DFT results

YRhZn4 (F-43m); r²SCAN; strong-absorption edge at α = 10 × 10⁴ cm⁻¹ 1.164 eV; 589 nm reflectivity 62.23 %; real part of the complex refractive index at 589 nm 5.155; Im(ñ) at 589 nm 4.088; real part of the complex refractive index at 193 nm 1.063; Im(ñ) at 193 nm 1.804
HgZn5S5Se (P3m1), -0.8% uniaxial strain along [0001]; AM05; strong-absorption edge at α = 10 × 10⁴ cm⁻¹ 2.983 eV; 589 nm reflectivity 22.98 %; real part of the complex refractive index at 589 nm 2.821; Im(ñ) at 589 nm 0.221; real part of the complex refractive index at 193 nm 2.493; Im(ñ) at 193 nm 1.850
CaSbO3 (R-3), +3% shear strain between [11-20] and [0001]; GGA-PBEsol; strong-absorption edge at α = 10 × 10⁴ cm⁻¹ 2.024 eV; 589 nm reflectivity 30.83 %; real part of the complex refractive index at 589 nm 3.320; Im(ñ) at 589 nm 0.732; real part of the complex refractive index at 193 nm 2.068; Im(ñ) at 193 nm 1.103
Ag2Bi2ZrO4Se2 (I4/mmm), +0.75% biaxial strain in the (001) plane; HSE; strong-absorption edge at α = 10 × 10⁴ cm⁻¹ 2.280 eV; 589 nm reflectivity 32.97 %; real part of the complex refractive index at 589 nm 3.686; real part of the complex refractive index at 193 nm 1.812; Im(ñ) at 193 nm 1.889
Cd2PbSe2Te (P3m1), on the lattice of Cd2HgSe2Te; HSE; strong-absorption edge at α = 10 × 10⁴ cm⁻¹ 2.264 eV; 589 nm reflectivity 27.68 %; real part of the complex refractive index at 589 nm 3.170; Im(ñ) at 589 nm 0.378; real part of the complex refractive index at 193 nm 1.464; Im(ñ) at 193 nm 1.827
KRbSn2O3 (R-3m); r²SCAN; strong-absorption edge at α = 10 × 10⁴ cm⁻¹ 2.738 eV; 589 nm reflectivity 16.16 %; real part of the complex refractive index at 589 nm 2.307; Im(ñ) at 589 nm 0.265; real part of the complex refractive index at 193 nm 1.420; Im(ñ) at 193 nm 0.740
Ag2HgGeS2Te2 (Aem2); HSE; strong-absorption edge at α = 10 × 10⁴ cm⁻¹ 1.996 eV; 589 nm reflectivity 33.41 %; real part of the complex refractive index at 589 nm 3.609; Im(ñ) at 589 nm 0.661; real part of the complex refractive index at 193 nm 2.079; Im(ñ) at 193 nm 1.902
WSI4 (P-1); HSE12s; strong-absorption edge at α = 10 × 10⁴ cm⁻¹ 1.346 eV; 589 nm reflectivity 28.25 %; real part of the complex refractive index at 589 nm 2.793; Im(ñ) at 589 nm 1.087; real part of the complex refractive index at 193 nm 1.722; Im(ñ) at 193 nm 1.275
FrLiHgTe2 (I-4m2); HSE; strong-absorption edge at α = 10 × 10⁴ cm⁻¹ 2.478 eV; 589 nm reflectivity 22.57 %; real part of the complex refractive index at 589 nm 2.787; Im(ñ) at 589 nm 0.237; real part of the complex refractive index at 193 nm 1.580; Im(ñ) at 193 nm 2.091
Zn2LiGaSe4 (Amm2); GGA-PBEsol; strong-absorption edge at α = 10 × 10⁴ cm⁻¹ 2.297 eV; 589 nm reflectivity 26.77 %; real part of the complex refractive index at 589 nm 3.112; Im(ñ) at 589 nm 0.300; real part of the complex refractive index at 193 nm 2.207; Im(ñ) at 193 nm 1.977
Li2O (I41/amd); GGA-PBEsol; strong-absorption edge at α = 10 × 10⁴ cm⁻¹ 3.638 eV; 589 nm reflectivity 10.78 %; real part of the complex refractive index at 589 nm 1.977; Im(ñ) at 589 nm 0.003; real part of the complex refractive index at 193 nm 1.092; Im(ñ) at 193 nm 1.161; vs measured: Li2O (Fm-3m): refractive index 1.644 (at 589.3 nm, 293 K)
CuAu-type CuInS2, -0.8% biaxial strain in the (001) plane; HSE; strong-absorption edge at α = 10 × 10⁴ cm⁻¹ 2.934 eV; 589 nm reflectivity 19.95 %; real part of the complex refractive index at 589 nm 2.603; Im(ñ) at 589 nm 0.161; real part of the complex refractive index at 193 nm 2.425; Im(ñ) at 193 nm 1.380; vs measured: unstrained CuInS2 (chalcopyrite, I-42d): refractive index 2.6